Computed values

formula  symmetry  system  method  ΔE$_{sub}$ [eV]
Ni$_5$ZnP  P4/mmm  $\mathrm{C_{P}}$ center, substituted fraction x = 1/4  r2SCAN  3.0